Calculated properties

## KAg2PSe4 (space group I-42m)
SevenNet-l3i5 (machine-learned potential) results
second-order elastic constant C44: 9.00 GPa
Poisson's ratio from the Hill-averaged bulk and shear moduli: 0.366
aggregate compressional wave velocity V_P: 2.851 km s⁻¹
aggregate shear-wave velocity V_S: 1.311 km s⁻¹
θ_D from elastic constants: 146.3 K

## Ga7P5Sb2 (space group R3m, No. 160)
PBEsol results
second-order elastic constant C44: 37.34 GPa
Poisson's ratio from the Hill-averaged bulk and shear moduli: 0.258
empirically predicted hardness H_V: 6.149 GPa
aggregate compressional wave velocity V_P: 5.154 km s⁻¹
aggregate shear-wave velocity V_S: 2.943 km s⁻¹
θ_D from elastic constants: 345.6 K